Yttrium at the calcium position (Y_Ca) (16-fold site) in Ni7Ca3Si2 (C2/m) (1 in 9) was studied in DFT-PBEsol, where its unit cell dimension a equals 8.850 angstrom, its b equals 5.114 angstrom, its lattice parameter c equals 8.134 angstrom, its average distance from the dopant site to its 16 nearest neighbors equals 3.016 angstrom and its ΔV_atom/V_atom equals -0.226 %.

InPdTiZr (P4mm) was studied in WC (remark: doubtful: it includes the strain energy of another functional's geometry), where its E_form equals -0.43 eV per atom.

Tin at the antimony position (Sn_Sb) in Bi2Sr4Sb (I-42d) (1 in 4) was studied in DFT-PBEsol, where its N(E) within ~0.4 eV of EF equals 0.641 states/eV per atom.

the ZnRhHf2(110) surface (P4/mmm) (11.6 Å film) was studied in DFT-PBEsol, where its surface energy equals 1.88 J/m2.